Calculated properties

## Mg6PtAg5 [Cmmm, No. 65]
DFT (r2SCAN) results
atomic volume: 17.6 A^3/atom

## YZr3F15 [P-1, No. 2]
DFT (r2SCAN) results
number of electrons in occupied 4d states per Y atom: 0.9
normalized first moment of the occupied Y 4d projected density of states about the VBM: -2.57 eV
number of electrons in occupied 4d states per Zr atom: 1.4
normalized first moment of the occupied Zr 4d projected density of states about the VBM: -3.04 eV
number of electrons in occupied 2p states per F atom: 5.5
normalized first moment of the occupied F 2p projected density of states about the VBM: -1.74 eV